crystal & system & functional & remark & ΔγGB (specific resistance change from the clean GB) [fΩ m²] & area-specific resistance [fΩ m²] & average electron reflection coefficient [%] & G/A (Landauer) [×10¹⁵ S/m²] \\
\hline
B solute at the hcp Ru (213̄1) twin boundary & interstitial solute, 1.07×10¹⁴ atoms/cm² & r2SCAN + Landauer transport & this method missed its lab check on pure metals' clean boundaries; may not be converged & -0.015 & 0.752 & 53.3 & 0.7088 \\